First-principles data

r2SCAN run on CuSrSb [P63/mmc, no. 194], substitutional Se on the Sb site (Se_Sb), substituted fraction x = 1/8 (remark: doubtful) finished: substitutional energy = -0.10 eV